Calculated properties

DFT-r2SCAN gives C$_{3}$Sc$_{2}$W$_{2}$(001) (No. 12) (15.5-Å-thick slab) a workfunction of 4.38 eV. DFT-HSE06 gives a (001) slab of Al$_{2}$CoY (t ≈ 14 Å, outermost Al atoms replaced with Ge) a workfunction of 4.28 eV.